Computed values

Zn$_{2}$HgCdTe$_{4}$ (P$\bar{4}$m2, no. 115) by r2SCAN+D4 -> theoretical direct gap E$_{g}$,dir 0.860 eV
Ti$_{2}$SiMoC$_{4}$ (P3m1, no. 156) by PBEsol -> V/N 12.1 Å³ per atom
InAlY$_{2}$I$_{8}$ (P$\bar{1}$, no. 2) by LDA -> V/N 38.2 Å³ per atom
In$_{3}$Ta$_{5}$ (Cmmm, no. 65) by PET-OMat-S (machine-learned potential) -> Voigt–Reuss–Hill shear modulus 58.35 GPa, E$_{Hill}$ 154.7 GPa, polycrystalline Poisson's ratio ν (Hill average) 0.326, polycrystalline longitudinal sound velocity 4.099 km s⁻¹, isotropic aggregate V$_{S}$ 2.084 km s⁻¹, elastic Debye temperature θ$_{D}$ 259.2 K
Ga$_{2}$In$_{2}$AsP$_{3}$ (P3m1, no. 156) by CAM-B3LYP -> theoretical bandgap energy 3.34 eV
ZnPdSr (P$\bar{6}$m2, no. 187) by vdW-DF (remark: without LO-TO splitting) -> maximum zone-center phonon frequency (no LO-TO splitting) 155 cm⁻¹
VTi$_{3}$C$_{2}$N$_{2}$ (Cmmm, no. 65) by r2SCAN-L -> enthalpy of formation -1.34 eV atom⁻¹
GaIrS (Pmn2$_{1}$, no. 31) by TASK -> hole eff. mass (directional harmonic avg.) 0.337 m_0
monoclinic Zn₄SSeTe₂ (Cm), +1.5% strain applied along the [010] axis by r2SCAN -> lowest Γ-point phonon frequency excluding acoustic modes (imaginary reported as negative) 51.15 cm⁻¹
Ti$_{4}$W$_{2}$C$_{5}$Si (P3m1, no. 156) by r2SCAN+SOC -> enthalpy of formation -0.29 eV atom⁻¹
Al$_{2}$MnSi (P6$_{3}$/mmc, no. 194) by PBEsol -> bulk modulus K 149 GPa
B2Cl3I3 (Pm) by LDA (remark: without LO-TO splitting) -> maximum zone-center phonon frequency (no LO-TO splitting) 935 cm⁻¹